Computed values

When C24H28N2O6 in P-1 is calculated with r2SCAN+rVV10, the bulk-to-shear modulus ratio is 2.42, the speed of sound (longitudinal) is 3.83 km/s, the transverse acoustic velocity is 1.98 km/s, the mean sound velocity vm is 2.21 km/s, the T_Debye is 321 K and the amorphous limit of the lattice thermal conductivity is 1.0 W m-1 K-1.